| formula | symmetry | system | method | result |
|---|---|---|---|---|
| SbFeO2F2 | C2/c | Se substituting for O, 1 in 12 | r2SCAN+rVV10 | calculated maximum bandgap in the neighbourhood of the Fermi energy 0.761 eV; calculated E_gap (HOMO-LUMO) 0.761 eV |
| monoclinic Ge2SbTe2Se | Pm, no. 6 | - | r2SCAN | density of states N(E) averaged over approximately E_F ± 0.4 eV 0.221 states/eV per atom |